Calculated properties

compound & symmetry & system & theory & result \\
\hline
Cs2SrPb2Se2S2 & #12 & - & r2SCAN & lowest zone-centre optic mode frequency (negative when imaginary) 25.74 1/cm; average electronic part of the relative permittivity 5.136; orientationally averaged refractive index in the long-wavelength limit 2.266 \\
Sn2As2Te5 & #8 & in the Sn2Sb2Te5 lattice & PET-OMat-S (machine-learned potential) & lowest zone-centre optic mode frequency (negative when imaginary) -82.49 1/cm \\